DFT results

Calculations on the (10-10) surface of alpha-UO3 (space group P-3m1) (9.8 Å film) with rVV10+U yield a surface energy of 0.87 J m-2.
Calculations on Te substituting for Si (site 2 of 2) in α-Si3N4 (space group P31c) (1 in 12) with r2SCAN meta-GGA yield a unit-cell parameter a of 7.966 Å, a c of 5.617 Å, an average distance from the dopant site to its 4 nearest neighbors of 2.054 Å and a relative change in volume per atom of 5.053 %.
With DFT (PBEsol), we obtain for the (010) surface of IrNi5 (space group Cm) (3.8 Å film) a surface energy of 2.77 J m-2.
Calculations on Zr3N (space group R-3c, no. 167) with MACE-MPA-0 (machine-learned potential) yield a bulk modulus K of 135 GPa.
With r2SCAN meta-GGA, we obtain for a neutral chromium-site vacancy in CrRu2Co (space group P4/mmm, no. 123) (32-atom supercell) (remark: doubtful) a mean radial displacement of the defect's first coordination shell (positive outward) of -0.031 Å and a maximum displacement of a host atom from its unrelaxed position of 0.068 Å.
Calculations on a cadmium dopant on a gold site in Y3Au2Al3 (space group P31m, no. 157) (1 of 6 replaced) with r2SCAN meta-GGA yield an energy of substitution of 1.44 eV.
With rVV10, we obtain for Mo3Se2S2Te2 (space group Cm, no. 8) an atomic volume of 22.0 Å^3/atom.
With HSE06 hybrid DFT, we obtain for the IrPt2(10-10) surface (space group P-3m1, no. 164) (d_slab = 7.2 Å) (remark: doubtful) a DOS within ~0.2 eV of EF of 0.776 states/eV per atom.
With DFT (PBEsol), we obtain for IrRh2Co4 (space group C2/m, no. 12) a wavenumber of the lowest-lying optical phonon at the Brillouin zone centre (negative if imaginary) of 110.0 1/cm.
With PET-MAD-S 1.6 (machine-learned potential), we obtain for Ag6Al (space group I4/mmm, no. 139) an atomic volume of 17.0 Å^3/atom.
Calculations on AgSeO3 (space group P21/m, no. 11) with rVV10 (remark: without LO-TO splitting) yield a highest optical phonon frequency at Γ of 787 1/cm.
With DFT (PBEsol), we obtain for a neutral hydrogen interstitial in UCu2P2O10 (space group C2/m, no. 12) (30-atom supercell) a maximum displacement of a host atom from its unrelaxed position of 0.314 Å.
With r²SCAN-L, we obtain for TiPt3Se8 (space group P2/m, no. 10) a DOS within ~0.4 eV of EF of 0.285 states/eV per atom.
With DFT (PBEsol), we obtain for a neutral Si vacancy (site 5 of 5) in SnSi11 (space group P31m) (36-atom cell) (remark: doubtful) a total magnetization of the cell of 0.250 μB and a max. atomic spin moment ms of 0.051 μB.
Calculations on a gold dopant on a mercury site in ordered Hg0.25Zn0.75O (space group Pmn21, no. 31) (1 of 4 replaced) with DFT (PBEsol) yield a theoretical energy separation between the highest filled and lowest empty states of 0.000 eV.
With SCAN+rVV10, we obtain for a nitrogen dopant on an oxygen site (next to 3 Cr and 1 Fe) in MgFeCr3AlO8 (space group R3m, no. 160) (1 of 16 replaced) (remark: not the ground state) a DOS within ~0.4 eV of EF of 0.198 states/eV per atom, a DOS spin polarization near EF of -95.58 %, a total magnetization of the cell of 27 μB and a max. atomic spin moment ms of 3.911 μB.
With HSE06 hybrid DFT, we obtain for As substituting for O (site 3 of 3) in Sn2PO4Cl (space group Ama2) (1 in 24) a mean dopant–nearest-neighbour distance of 2.279 Å and a relative change in volume per atom of 13.98 %.
Calculations on the (010) surface of Rb2HOCl (space group P21/m) (6.6 Å film) with SevenNet-l3i5 (machine-learned potential) yield a surface energy of 0.23 J m-2.
Calculations on a potassium dopant on a barium site in BaPtGaSn2 (space group I4mm, no. 107) (1 of 5 replaced) with HSE06 hybrid DFT yield a DOS within ~0.4 eV of EF of 0.334 states/eV per atom.
Calculations on the PdCrO4(010) surface (space group Cmmm, no. 65) (d_slab = 9.5 Å) with DFT (PBEsol) yield a work function φ of 6.01 eV.
With HSE06+D3, we obtain for AsSe2 (space group C2, no. 5) a unit-cell parameter a of 15.21 Å, a b-axis lattice constant of 4.244 Å, a c of 12.18 Å, a ρ_calc of 4.677 g/cm^3, an avg. NN distance rNN of 2.366 Å and a conventional-cell β of 122.8 deg.
With r2SCAN meta-GGA, we obtain for a neutral indium-site vacancy (site 2 of 2) in In2AlSb3 (space group Pmmn, no. 59) (24-atom supercell) a DOS within ~0.4 eV of EF of 0.370 states/eV per atom.
With DFT (PBEsol), we obtain for ordered Mg0.5Zn0.5O (space group I-42d, no. 122) ((001) biaxial strain, ε∥ = +0.75%) a unit-cell parameter a of 4.576 Å and a c of 9.088 Å.
With r2SCAN meta-GGA, we obtain for a tellurium dopant on a selenium site (site 1 of 3) in ordered Cd0.25Hg0.75Se (space group Pmn21, no. 31) (1 of 16 replaced) a unit-cell parameter a of 8.739 Å, a b-axis lattice constant of 7.594 Å, a c of 7.178 Å, an average distance from the dopant site to its 4 nearest neighbors of 2.812 Å and a relative change in volume per atom of 1.177 %.